First-principles data

We ran optB88-vdW//rev-vdW-DF2 on CH3OH* dissociation to CH2OH* + H* at the (10-15) surface of ruthenium (remark: not checked against measurements) and found that its reaction energy with each species adsorbed separately is -0.37 eV.
When MoOF2* dissociation to MoF2* + O* at the (110) surface of molybdenum is calculated with rev-vdW-DF2 (remark: this method puts whole depositions too far uphill), the reaction energy with each species adsorbed separately is -0.71 eV.
We ran optB88-vdW//r2SCAN+rVV10 on the reaction O-H* + TaCl5 → O-TaCl4* + HCl on amorphous SiO2 with 4.1 OH/nm² (1.45 nm² surface unit cell) (remark: not checked against measurements; one patch of a glass that a learned potential made; the slab has a lower form) and found that its ΔE_r for forming the adsorbed products from the non-interacting reactants is -1.12 eV, its reaction energy including product desorption, relative to the separated reactants is -0.89 eV and its gaseous product desorption energy is 0.23 eV.
When the reaction [C2H5O]* + Hf(NMe2)4 → NMe2* + [C2H5O]Hf(NMe2)3 (Hf(NMe2)4 = tetrakis(dimethylamido)hafnium) at a full inhibitor layer of ethanol (bound by EtOH → C2H5O* + ½ H2; 6.7 per nm²), less one molecule per cell, on bare TiN(100) surface (1.78 nm² surface unit cell) is calculated with r2SCAN+rVV10 (remark: not checked against measurements; other bonds change too), the ΔE_r for forming the adsorbed products from the non-interacting reactants is -0.29 eV and the reaction energy including product desorption, relative to the separated reactants is 0.29 eV.
We ran optB88-vdW//r2SCAN+rVV10 on the reaction 2 SiC4H11O3* → SiC4H10O3* + C4H10 + SiH2O3* at a full inhibitor layer of butyltrihydroxysilane (bound by Si(nBu)(OH)3 → SiC4H11O3* + ½ H2; 5.4 per nm²) on bare W(110) (1.48 nm² cell) (remark: r2SCAN+rVV10 missed its lab check on layers' densities and losses; other bonds change too; the products may lie far above their lowest places) and found that its ΔE_rxn to the adsorbed products is -0.28 eV.
When the surface step AlH2(N(CH3)3)* → AlH(N(CH3)3)* + H* on the Rh(111) surface is calculated with optB88-vdW//rev-vdW-DF2 (remark: this method puts whole depositions too far uphill), the reaction energy with each species adsorbed separately is -0.04 eV.